First-principles data

PbCd3Se2Te2 [Cm], Sb substituting for Se (4-fold site), 1 in 8 | DFT-r2SCAN | cell parameter a 16.83 angstrom | lattice parameter b 4.508 angstrom | cell parameter along the c axis 7.815 angstrom | average distance from the dopant site to its 4 nearest neighbors 2.795 angstrom | change in average atomic volume 2.458 %
ScPd2Ag [P4/mmm], neutral Pd-on-Ag antisite, 32-atom cell | optPBE-vdW | electronic density of states near the Fermi level (within about 0.4 eV) 0.184 states/eV per atom
Cu4Ru2La3 [No. 12], (010)-oriented surface, 8.4-Å-thick slab | r2SCAN+SOC | electron work function 3.31 eV
RhMoNbTa [No. 216], Mo_{Ta}^0, simulation box of 32 atoms | LAK | electronic density of states near the Fermi level (within about 0.4 eV) 0.788 states/eV per atom
NiTeO4 [No. 2], V_{O}^0 (next to 2 Ni and 1 Te), simulation box of 36 atoms | DFT-r2SCAN | net spin magnetic moment per cell 0.000 μB | highest spin magnetic moment among all atomic sites 1.677 μB
Zn2Cd2S3Se [No. 160], Sb_{Cd} (site 1 of 2), 1-in-8 replacement | HISS | net spin magnetic moment per cell 1 μB | highest spin magnetic moment among all atomic sites 0.316 μB
V2W5Mo5 [C2/m], neutral Mo vacancy (site 3 of 3), 36-atom cell, from the pure elements | DFT-PBEsol | formation energy E_f 3.92 eV
Ag2SrSiSSe3 [No. 1], V_{Se}^0 (site 3 of 3), simulation box of 32 atoms | MN15 | calculated width of the largest electronic gap close to EF 3.251 eV | calculated gap between the highest occupied and lowest unoccupied levels 3.251 eV
Ga3InAsSb3 [No. 6], P_{Sb} (site 2 of 3), 1-in-12 replacement | DFT-PBEsol | ΔE_sub -0.63 eV
SrRu2Ge2 [I4/mmm], (100) surface, 6.4 Å film | DFT-r2SCAN | electronic density of states near the Fermi level (within about 0.2 eV) 0.605 states/eV per atom
NiPtSr2O6 [No. 148], V_{Sr}^0, 40-atom supercell, elemental reference states | DFT-PBEsol | formation energy E_f 7.90 eV
Ti4Nb2Mo, (001) film, about 12 Å thick ({11-20} on the underlying hexagonal axes) | DFT-r2SCAN | calculated band gap 0.00 eV
GaNi2La2 [No. 15], Zn_{Ga}, 1-in-6 replacement | DFT-HSE06 | ΔE_sub 0.73 eV
Cd2Ag3LiGe2Se6Te2 [No. 1] | PET-OMat-S (machine-learned potential) | G_Hill 13.97 GPa | Young's modulus (Voigt–Reuss–Hill average) 37.33 GPa | maximum phonon frequency at Γ (simulation cell) 323.8 cm⁻¹ | ΔH_mix relative to Li2CdGeSe3Te (Cm) and Ag2CdGeSe3Te (Cm) -0.001 meV/atom | VRH Poisson's ratio 0.336 | longitudinal wave velocity of the polycrystalline aggregate 3.280 km/s
Al3IrNb2 [No. 194], (10-10)-oriented surface, 8.9-Å-thick slab | r2SCAN+SOC | electron work function 3.94 eV
Sc4PtIn3 [P4/mmm], (110) surface, 9.1 Å film | DFT-r2SCAN | electron work function 3.75 eV